rev-vdW-DF2 predicts that the elementary step Rh(1,3-cyclohexadiene)* → Rh* + 1,3-cyclohexadiene* over Rh(100) (chd: 1,3-cyclohexadiene) (remark: this method missed its lab check; the barrier may be far too high, as the path may not begin at the reactant's lowest pose; DFT didn't follow the whole path) has an activation energy from the adsorbed reactant of 1.66 eV. r2SCAN+rVV10//rev-vdW-DF2 gives the decomposition of HCOOH* into HCOO* and H* over Ru(0001) with MeCp preadsorbed at 1.9 × 10¹⁴ cm⁻² (1.59 nm² cell) (remark: the same calculation in rev-vdW-DF2 missed its lab check on clean surfaces' barriers) an activation energy from the adsorbed reactant of 0.27 eV and a reverse activation barrier from the separately adsorbed products of 1.84 eV. RPBE//rev-vdW-DF2 predicts that (CH3)2NNH2* → CH3N(CH2)NH2* + H* on Ir(111) precovered with 2.9 CH2CHCH2/nm² (1.03 nm² cell) (remark: the layer rearranges into a higher form than its reference, and a lower one may exist; the reactant is unbound in this method, so this means little) has an activation energy from the adsorbed reactant of 0.67 eV. rev-vdW-DF2 gives CH2CCH* → CH2C* + CH* on Al/Ru-terminated RuAl(110) (remark: this method missed its lab check) an activation energy from the adsorbed reactant of 0.94 eV. rev-vdW-DF2 predicts that the reaction Mo(PhMe)2* → Mo(PhMe)* + PhMe* on Mo(110) precovered with 9.1 O per nm² (1.75 nm² cell) (remark: this method missed its lab check on clean surfaces' barriers; includes a transfer of charge that depends on the cell, and is probably overstated; the barrier may be too high, as the path starts above the reactants' lowest state; the path may rise further; only an estimate, as no saddle converged) has an activation energy from the adsorbed reactant of 1.60 eV.